At the r2SCAN+rVV10 level, V2SiTe4 [#14] shows a mh* (∥ layers) of 2.3 m_e, a mdh* of 2.8 m_e, a NV (300 K) of 1.2e+20 per cm³, an energy separation to the next valence band of the same spin of 0.00 eV and an absolute energy difference between the majority- and minority-spin VBMs of 0.06 eV.
At the r2SCAN+rVV10 level, Pu2MgCl6 [#12] shows a mh* (∥ layers) of 7.7 m_e, a mdh* of 12 m_e, a NV (300 K) of 1.1e+21 per cm³ and an energy separation to the next valence band of the same spin of 0.00 eV.
At the r2SCAN+rVV10 level, UMgCl6 [#12] shows a mh* (∥ layers) of 12 m_e, a mdh* of 10 m_e, a NV (300 K) of 8.3e+20 per cm³, an energy separation to the next valence band of the same spin of 0.00 eV and an absolute energy difference between the majority- and minority-spin VBMs of 1.80 eV.
According to r2SCAN+U+rVV10, MnPm2Cl8 [#12] has a mh* (∥ layers) of 7.8 m_e, a mdh* of 6.1 m_e, a NV (300 K) of 3.8e+20 per cm³, an energy separation to the next valence band of the same spin of 0.16 eV and an absolute energy difference between the majority- and minority-spin VBMs of 0.65 eV.
According to r2SCAN+rVV10, KZrCl14 [P1] has a mh* (∥ layers) of 6.6 m_e, a mdh* of 5.8 m_e, a NV (300 K) of 3.5e+20 per cm³, an energy separation to the next valence band of the same spin of 0.11 eV and an absolute energy difference between the majority- and minority-spin VBMs of 0.02 eV.
According to r2SCAN+U+rVV10, FeMn5O12 [#12] has a mh* (∥ layers) of 3.2 m_e, a mdh* of 3.7 m_e, a NV (300 K) of 1.8e+20 per cm³, an energy separation to the next valence band of the same spin of 0.33 eV and an absolute energy difference between the majority- and minority-spin VBMs of 0.17 eV.
According to r2SCAN+U+rVV10, TiPaCl6 [#12] has a mh* (∥ layers) of 22 m_e, a mdh* of 17 m_e, a NV (300 K) of 1.8e+21 per cm³, an energy separation to the next valence band of the same spin of 0.32 eV and an absolute energy difference between the majority- and minority-spin VBMs of 2.97 eV.
At the r2SCAN+rVV10 level, NaGeVSe3 [#11] shows a mh* (∥ layers) of 0.72 m_e, a mdh* of 0.84 m_e, a NV (300 K) of 1.9e+19 per cm³, an energy separation to the next valence band of the same spin of 0.43 eV and an absolute energy difference between the majority- and minority-spin VBMs of 0.08 eV.
At the r2SCAN+rVV10 level, C9H6CoN6O2 [#12] shows a mh* (∥ layers) of 29 m_e, a mdh* of 11 m_e, a NV (300 K) of 8.8e+20 per cm³, an energy separation to the next valence band of the same spin of 0.00 eV and an absolute energy difference between the majority- and minority-spin VBMs of 0.16 eV.
According to r2SCAN+rVV10, Cr2S2ICl [#25] has a mh* (∥ layers) of 0.87 m_e, a mdh* of 1.7 m_e, a NV (300 K) of 5.3e+19 per cm³, an energy separation to the next valence band of the same spin of 0.00 eV and an absolute energy difference between the majority- and minority-spin VBMs of 0.02 eV.
According to r2SCAN+rVV10, CrNaGeSe3 [#11] has a mh* (∥ layers) of 0.74 m_e, a mdh* of 0.85 m_e, a NV (300 K) of 2e+19 per cm³, an energy separation to the next valence band of the same spin of 0.45 eV and an absolute energy difference between the majority- and minority-spin VBMs of 0.11 eV.
At the r2SCAN+rVV10 level, Cr2Se2ICl [#25] shows a mh* (∥ layers) of 0.32 m_e, a mdh* of 0.68 m_e, a NV (300 K) of 1.4e+19 per cm³, an energy separation to the next valence band of the same spin of 0.00 eV and an absolute energy difference between the majority- and minority-spin VBMs of 0.06 eV.
According to r2SCAN+rVV10, Li2PuCl8 [C2/m] has a mh* (∥ layers) of 3.2 m_e, a mdh* of 5.9 m_e, a NV (300 K) of 3.6e+20 per cm³, an energy separation to the next valence band of the same spin of 0.11 eV and an absolute energy difference between the majority- and minority-spin VBMs of 0.52 eV.
According to r2SCAN+U+rVV10, CrYBr6 [#5] has a mh* (∥ layers) of 3.8 m_e, a mdh* of 2.9 m_e, a NV (300 K) of 1.2e+20 per cm³, an energy separation to the next valence band of the same spin of 0.06 eV and an absolute energy difference between the majority- and minority-spin VBMs of 0.08 eV.
According to r2SCAN+rVV10, C7H7CuNO6 [#15] has a mh* (∥ layers) of 9.3 m_e, a mdh* of 9.8 m_e, a NV (300 K) of 7.7e+20 per cm³, an energy separation to the next valence band of the same spin of 0.00 eV and an absolute energy difference between the majority- and minority-spin VBMs of 0.27 eV.
According to r2SCAN+rVV10, C4H12Cu3N20 [#2] has a mh* (∥ layers) of 5.9 m_e, a mdh* of 6.5 m_e, a NV (300 K) of 4.1e+20 per cm³, an energy separation to the next valence band of the same spin of 0.00 eV and an absolute energy difference between the majority- and minority-spin VBMs of 0.01 eV.
According to r2SCAN+rVV10, CdPuCl6 [C2/m] has a mh* (∥ layers) of 2.0 m_e, a mdh* of 4.1 m_e, a NV (300 K) of 2e+20 per cm³, an energy separation to the next valence band of the same spin of 0.16 eV and an absolute energy difference between the majority- and minority-spin VBMs of 0.47 eV.
At the r2SCAN+U+rVV10 level, CdMn5Br12 [C2/m] shows a mh* (∥ layers) of 1.7 m_e, a mdh* of 3.5 m_e, a NV (300 K) of 1.6e+20 per cm³, an energy separation to the next valence band of the same spin of 0.00 eV and an absolute energy difference between the majority- and minority-spin VBMs of 0.07 eV.
At the r2SCAN+rVV10 level, C14H12CoN4O5 [C2/m] shows a mh* (∥ layers) of 8.4 m_e, a mdh* of 6.9 m_e, a NV (300 K) of 4.5e+20 per cm³, an energy separation to the next valence band of the same spin of 0.11 eV and an absolute energy difference between the majority- and minority-spin VBMs of 0.35 eV.
According to r2SCAN+U+rVV10, GeVI4 [#12] has a mh* (∥ layers) of 1.7 m_e, a mdh* of 1.7 m_e, a NV (300 K) of 5.4e+19 per cm³, an energy separation to the next valence band of the same spin of 0.50 eV and an absolute energy difference between the majority- and minority-spin VBMs of 0.39 eV.
According to r2SCAN+U+rVV10, VSnBr4 [#10] has a mh* (∥ layers) of 2.0 m_e, a mdh* of 1.6 m_e, a NV (300 K) of 5.1e+19 per cm³, an energy separation to the next valence band of the same spin of 0.58 eV and an absolute energy difference between the majority- and minority-spin VBMs of 0.56 eV.
At the r2SCAN+rVV10 level, C5H8CuO5 [#14] shows a mh* (∥ layers) of 47 m_e, a mdh* of 12 m_e, a NV (300 K) of 1e+21 per cm³, an energy separation to the next valence band of the same spin of 0.00 eV and an absolute energy difference between the majority- and minority-spin VBMs of 0.06 eV.
According to r2SCAN+rVV10, C5H14N2O7Se2V [P21] has a mh* (∥ layers) of 1.8 m_e, a mdh* of 2.6 m_e, a NV (300 K) of 1e+20 per cm³, an energy separation to the next valence band of the same spin of 0.19 eV and an absolute energy difference between the majority- and minority-spin VBMs of 2.01 eV.
At the r2SCAN+rVV10 level, AgRe2O8 [P-1] shows a mh* (∥ layers) of 5.2 m_e, a mdh* of 3.6 m_e, a NV (300 K) of 1.7e+20 per cm³, an energy separation to the next valence band of the same spin of 0.39 eV and an absolute energy difference between the majority- and minority-spin VBMs of 0.14 eV.